{"formula": "CoBiS", "sg": "Pmn2_1", "xc": "r²SCAN", "density of states within about 0.2 eV of the Fermi energy [states/eV per atom]": 0.283}
{"formula": "TiPt2Se3Te3", "sg": "P3m1", "xc": "rVV10", "bulk modulus K [GPa]": 47}
{"formula": "ordered Mg0.2Cd0.8S0.4Se0.6", "sg": "R3m", "case": "uniaxial [0001] strain of -4.5%", "xc": "Hartree-Fock", "strain-induced change in total energy [meV/atom]": 13.41, "uniaxial stress (+ tensile, − compressive) [GPa]": -3.219}
{"formula": "ordered Cs0.5Rb0.5VN2", "sg": "F-43m", "case": "uniaxial [110] strain of -1%", "xc": "PBEsol", "strain-induced change in total energy [meV/atom]": 0.630, "uniaxial stress (+ tensile, − compressive) [GPa]": -1.142}
{"formula": "indium sulphide", "sg": "I4_1md", "xc": "r²SCAN", "E_f [eV per atom]": -0.72, "measured": "In2S3 (I41/amd): formation enthalpy = -356 kJ/mol"}
{"formula": "ordered YInSe2.5S0.5", "sg": "Cm", "case": "uniaxial [001] strain of -4.5%", "xc": "r2SCAN+D3(BJ)", "strain-induced change in total energy [meV/atom]": 10.11, "uniaxial stress (+ tensile, − compressive) [GPa]": -2.343}
{"formula": "Na2AgCl3", "sg": "Immm", "case": "ε_biax = -1% in the (001) plane", "xc": "HSE06", "calculated VBM–CBM gap [eV]": 3.94}
{"formula": "TaAu", "sg": "P4/mmm", "case": "at the lattice parameters of TaPt", "xc": "HSE12", "calculated VBM–CBM gap [eV]": 0.00}
{"formula": "MgZn5Te6", "sg": "P3m1", "case": "+1.6% biaxial strain in the (10-10) plane, other dimensions held", "xc": "PBEsol", "remark": "doubtful", "mean high-frequency relative permittivity": 8.450, "long-wavelength index of refraction (isotropic average)": 2.907}
{"formula": "MgAu2GeS4", "sg": "I-4", "xc": "PBEsol", "calculated VBM–CBM gap [eV]": 0.16}
{"formula": "LaInS2", "sg": "R-3m", "xc": "r²SCAN", "hole effective mass mh* harmonically averaged over directions [m0]": 0.392, "Voigt–Reuss–Hill shear modulus [GPa]": 19.90, "Young's modulus (Voigt–Reuss–Hill average) [GPa]": 51.53, "elastic stiffness constant C11 [GPa]": 74.94, "elastic stiffness constant C12 [GPa]": 26.13}
{"formula": "ordered Ba0.25Ca0.75ZnGe", "sg": "C2/m", "xc": "vdW-DF2", "calculated VBM–CBM gap [eV]": 0.00}